First-principles data

[r2SCAN] cubic perovskite TlMnCl3 (Pm-3m): lattice constant a = 5.003 Å; vs experiment: a = 5.02 Å (G0, cubic perovskite, 330 K)
[r2SCAN] Ge5Si3C2 (010) (#44), film thickness 3.6 Å: mean distance to the nearest neighbour = 2.141 Å, distance between the film's outermost nuclei = 4.562 Å, shortest distance between two atoms = 1.856 Å
[HSE06] Fe5PtPd4 (P4/mmm), (110) surface, 7.6 Å film (remark: doubtful: the run may have ended in a false, metastable or unconverged electronic or spin state): density of states within about 0.2 eV of the Fermi level = 0.283 states/eV per atom, spin polarisation near the Fermi level = -21.30 %, largest spin moment on one atom = 3.564 μB
[r2SCAN+D3(BJ)] Bi5SbS2Te7 (#8), ultrathin sheet, 1L nanosheet: mean distance to the nearest neighbour = 2.939 Å, height between the outermost atoms = 7.712 Å, lattice constant a = 4.270 Å, lattice constant b = 22.16 Å